{"compound": "diamond-cubic Ge", "space_group": "Fd-3m", "system": "Cr on Ge's site, at the measured lattice, charge -1, spin 3/2, about C3v symmetry, nucleus: Ge with 4 Ge at 2.45 to 2.46 Å, 3.97 Å from the atom with the most spin, mean of 6 alike", "method": "HSE06", "remark": "may be spin-contaminated; sensitive to the k-mesh; the isotropic part lacks core polarization", "isotropic ⁷³Ge hyperfine coupling a [MHz]": -1.48, "axial ⁷³Ge hyperfine coupling b (A∥ = a + 2b) [MHz]": 0.32}